* C$_{14}$H$_{17}$NO$_6$S (P-1, #2): r2SCAN+rVV10 electron density-of-states effective mass 4.5 m_0, effective density of states for electrons at T = 300 K 2.4e+20 per cm³, spacing of the two lowest CBs 0.35 eV, hole density-of-states effective mass 15 m_0, valence-band effective DOS at 300 K 1.5e+21 per cm³, energy offset between the first and second valence bands 0.02 eV
* FNNi (P-3m1, #164): r2SCAN+rVV10 electron density-of-states effective mass 1.6 m_0, effective density of states for electrons at T = 300 K 5.2e+19 per cm³, ΔE to next CB (same spin) 2.88 eV, energy separation to the opposite-spin conduction band minimum 1.85 eV, effective hole mass 9.8 m_0, hole density-of-states effective mass 16 m_0
* C$_2$H$_8$AsNO$_3$ (P2$_1$, #4): r2SCAN+rVV10 electron density-of-states effective mass 2.4 m_0, effective density of states for electrons at T = 300 K 9.5e+19 per cm³, spacing of the two lowest CBs 0.00 eV, effective hole mass 3.9 m_0, hole density-of-states effective mass 5.1 m_0, valence-band effective DOS at 300 K 2.9e+20 per cm³
* AmF$_2$O$_2$ (R-3m, #166): r2SCAN+rVV10 electron density-of-states effective mass 16 m_0, effective density of states for electrons at T = 300 K 1.6e+21 per cm³, ΔE to next CB (same spin) 0.70 eV, effective hole mass 17 m_0, hole density-of-states effective mass 23 m_0, valence-band effective DOS at 300 K 2.7e+21 per cm³
* Fe$_2$FrSe$_3$ (Cmcm, #63): r2SCAN+rVV10 electron density-of-states effective mass 7.6 m_0, effective density of states for electrons at T = 300 K 5.3e+20 per cm³, ΔE to next CB (same spin) 0.00 eV, effective hole mass 3.4 m_0, hole density-of-states effective mass 4.8 m_0, valence-band effective DOS at 300 K 2.7e+20 per cm³
* TlMnAs3S6 (P31c): r2SCAN electron density-of-states effective mass 2.9 m_0, effective density of states for electrons at T = 300 K 1.2e+20 per cm³, ΔE to next CB (same spin) 0.00 eV, effective hole mass 4.8 m_0, hole density-of-states effective mass 7.5 m_0, valence-band effective DOS at 300 K 5.2e+20 per cm³
* MnAlCl5 (C2/c): r2SCAN+U+rVV10 electron density-of-states effective mass 2.1 m_0, effective density of states for electrons at T = 300 K 7.7e+19 per cm³, ΔE to next CB (same spin) 0.12 eV, effective hole mass 4.7 m_0, hole density-of-states effective mass 6.4 m_0, valence-band effective DOS at 300 K 4e+20 per cm³
* half-Heusler PtSnTh: r2SCAN electron density-of-states effective mass 1.7 m_0, effective density of states for electrons at T = 300 K 5.8e+19 per cm³, spacing of the two lowest CBs 0.57 eV, effective hole mass 0.52 m_0, hole density-of-states effective mass 1.7 m_0, valence-band effective DOS at 300 K 5.4e+19 per cm³
* Na3ThBr7 (Cm): r2SCAN+rVV10 electron density-of-states effective mass 22 m_0, effective density of states for electrons at T = 300 K 2.5e+21 per cm³, spacing of the two lowest CBs 0.05 eV, effective hole mass 2.3 m_0, hole density-of-states effective mass 3.6 m_0, valence-band effective DOS at 300 K 1.7e+20 per cm³
* GeK$_2$MgTe$_4$ (I-42m, #121): r2SCAN+rVV10 electron density-of-states effective mass 0.37 m_0, effective density of states for electrons at T = 300 K 5.5e+18 per cm³, spacing of the two lowest CBs 2.57 eV, effective hole mass 0.72 m_0, hole density-of-states effective mass 2.2 m_0, valence-band effective DOS at 300 K 8.2e+19 per cm³
* Cl$_6$Na$_3$V (C2, #5): r2SCAN+U+rVV10 electron density-of-states effective mass 4.8 m_0, effective density of states for electrons at T = 300 K 2.7e+20 per cm³, ΔE to next CB (same spin) 1.43 eV, energy separation to the opposite-spin conduction band minimum 1.23 eV, effective hole mass 6.5 m_0, hole density-of-states effective mass 4.8 m_0
* BrCl$_3$I$_2$Rb$_6$ (C2/m, #12): r2SCAN+rVV10 electron density-of-states effective mass 0.39 m_0, effective density of states for electrons at T = 300 K 6.2e+18 per cm³, spacing of the two lowest CBs 0.97 eV, effective hole mass 2.8 m_0, hole density-of-states effective mass 4.7 m_0, valence-band effective DOS at 300 K 2.5e+20 per cm³
* TlCrMo2O8 (Pnma): r2SCAN+U electron density-of-states effective mass 10 m_0, effective density of states for electrons at T = 300 K 8e+20 per cm³, ΔE to next CB (same spin) 0.00 eV, effective hole mass 41 m_0, hole density-of-states effective mass 16 m_0, valence-band effective DOS at 300 K 1.6e+21 per cm³
* C$_4$H$_{10}$O$_6$Zn (C2/c, #15): r2SCAN+rVV10 electron density-of-states effective mass 1.5 m_0, effective density of states for electrons at T = 300 K 4.5e+19 per cm³, spacing of the two lowest CBs 0.09 eV, effective hole mass 9.6 m_0, hole density-of-states effective mass 11 m_0, valence-band effective DOS at 300 K 8.9e+20 per cm³
* Cl$_8$Co$_2$LiTl$_3$ (P-3m1, #164): r2SCAN+U+rVV10 electron density-of-states effective mass 3.8 m_0, effective density of states for electrons at T = 300 K 1.8e+20 per cm³, ΔE to next CB (same spin) 0.02 eV, effective hole mass 9.8 m_0, hole density-of-states effective mass 11 m_0, valence-band effective DOS at 300 K 9e+20 per cm³
* Br$_4$Cs$_2$Fe (P-1, #2): r2SCAN+U+rVV10 electron density-of-states effective mass 20 m_0, effective density of states for electrons at T = 300 K 2.3e+21 per cm³, ΔE to next CB (same spin) 0.00 eV, hole density-of-states effective mass 18 m_0, valence-band effective DOS at 300 K 1.9e+21 per cm³, splitting between the top valence band and the next same-spin band 0.00 eV
* LiNa$_3$O$_7$P$_2$ (C222$_1$, #20): r2SCAN electron density-of-states effective mass 0.52 m_0, effective density of states for electrons at T = 300 K 9.4e+18 per cm³, spacing of the two lowest CBs 0.98 eV, effective hole mass 10 m_0, hole density-of-states effective mass 8.0 m_0, valence-band effective DOS at 300 K 5.7e+20 per cm³
* BiCsO$_6$U (Imma, #74): r2SCAN electron density-of-states effective mass 1.7 m_0, effective density of states for electrons at T = 300 K 5.7e+19 per cm³, spacing of the two lowest CBs 0.66 eV, effective hole mass 1.5 m_0, hole density-of-states effective mass 1.5 m_0, valence-band effective DOS at 300 K 4.7e+19 per cm³
* Mo$_2$O$_9$Sr$_3$Ti (C2, #5): r2SCAN+U electron density-of-states effective mass 6.1 m_0, effective density of states for electrons at T = 300 K 3.8e+20 per cm³, ΔE to next CB (same spin) 0.00 eV, effective hole mass 2.0 m_0, hole density-of-states effective mass 6.2 m_0, valence-band effective DOS at 300 K 3.9e+20 per cm³
* Cs3Sr2Br7 (I4/mmm): r2SCAN+rVV10 electron density-of-states effective mass 0.39 m_0, effective density of states for electrons at T = 300 K 6e+18 per cm³, spacing of the two lowest CBs 0.46 eV, effective hole mass 4.8 m_0, hole density-of-states effective mass 6.0 m_0, valence-band effective DOS at 300 K 3.7e+20 per cm³
* SrHgNiF6 (P-31c): r2SCAN+U electron density-of-states effective mass 0.51 m_0, effective density of states for electrons at T = 300 K 9.3e+18 per cm³, ΔE to next CB (same spin) 0.63 eV, energy separation to the opposite-spin conduction band minimum 0.04 eV, effective hole mass 43 m_0, hole density-of-states effective mass 26 m_0
* ordered Hg$_{0.8}$Cd$_{0.2}$F$_2$ (I4/m, #87): r2SCAN electron density-of-states effective mass 0.34 m_0, effective density of states for electrons at T = 300 K 5e+18 per cm³, spacing of the two lowest CBs 3.62 eV, effective hole mass 9.1 m_0, hole density-of-states effective mass 12 m_0, valence-band effective DOS at 300 K 1.1e+21 per cm³
* MoO$_6$PaRb$_2$ (I4/mmm, #139): r2SCAN electron density-of-states effective mass 2.9 m_0, effective density of states for electrons at T = 300 K 1.3e+20 per cm³, ΔE to next CB (same spin) 0.10 eV, effective hole mass 4.8 m_0, hole density-of-states effective mass 11 m_0, valence-band effective DOS at 300 K 8.8e+20 per cm³
* F₂FrI (R-3m): r2SCAN electron density-of-states effective mass 0.85 m_0, effective density of states for electrons at T = 300 K 2e+19 per cm³, spacing of the two lowest CBs 2.79 eV, effective hole mass 5.2 m_0, hole density-of-states effective mass 8.7 m_0, valence-band effective DOS at 300 K 6.4e+20 per cm³
* O$_5$Rb$_2$Si$_2$ (C2/c, #15): r2SCAN electron density-of-states effective mass 0.48 m_0, effective density of states for electrons at T = 300 K 8.3e+18 per cm³, spacing of the two lowest CBs 0.58 eV, effective hole mass 8.4 m_0, hole density-of-states effective mass 8.6 m_0, valence-band effective DOS at 300 K 6.3e+20 per cm³
* NaPb2NpO6 (P21/c): r2SCAN electron density-of-states effective mass 25 m_0, effective density of states for electrons at T = 300 K 3.1e+21 per cm³, spacing of the two lowest CBs 0.00 eV, effective hole mass 2.3 m_0, hole density-of-states effective mass 6.1 m_0, valence-band effective DOS at 300 K 3.7e+20 per cm³
* RbAlP2O7 (P-1): r2SCAN electron density-of-states effective mass 0.51 m_0, effective density of states for electrons at T = 300 K 9e+18 per cm³, spacing of the two lowest CBs 1.82 eV, effective hole mass 4.7 m_0, hole density-of-states effective mass 7.2 m_0, valence-band effective DOS at 300 K 4.8e+20 per cm³
* AmCl$_6$Na$_3$ (R3, #146): r2SCAN+rVV10 electron density-of-states effective mass 19 m_0, effective density of states for electrons at T = 300 K 2.1e+21 per cm³, ΔE to next CB (same spin) 3.71 eV, energy separation to the opposite-spin conduction band minimum 2.56 eV, effective hole mass 46 m_0, hole density-of-states effective mass 14 m_0
* InS$_6$Sm$_3$ (Pnnm, #58): r2SCAN electron density-of-states effective mass 0.65 m_0, effective density of states for electrons at T = 300 K 1.3e+19 per cm³, spacing of the two lowest CBs 0.00 eV, effective hole mass 1.6 m_0, hole density-of-states effective mass 3.1 m_0, valence-band effective DOS at 300 K 1.4e+20 per cm³
* F$_6$NaTl$_2$W (C2/m, #12): r2SCAN+U electron density-of-states effective mass 0.52 m_0, effective density of states for electrons at T = 300 K 9.5e+18 per cm³, ΔE to next CB (same spin) 1.18 eV, energy separation to the opposite-spin conduction band minimum 0.15 eV, effective hole mass 12 m_0, hole density-of-states effective mass 15 m_0
* ordered Hf$_{0.75}$Zr$_{0.25}$O$_2$ (I-42m, #121): r2SCAN electron density-of-states effective mass 1.4 m_0, effective density of states for electrons at T = 300 K 4e+19 per cm³, spacing of the two lowest CBs 0.06 eV, effective hole mass 2.0 m_0, hole density-of-states effective mass 8.1 m_0, valence-band effective DOS at 300 K 5.8e+20 per cm³
* C8H24Cl6N2Re (Fm-3m): r2SCAN+rVV10 electron density-of-states effective mass 14 m_0, effective density of states for electrons at T = 300 K 1.3e+21 per cm³, ΔE to next CB (same spin) 0.00 eV, energy separation to the opposite-spin conduction band minimum 1.24 eV, hole density-of-states effective mass 22 m_0, valence-band effective DOS at 300 K 2.6e+21 per cm³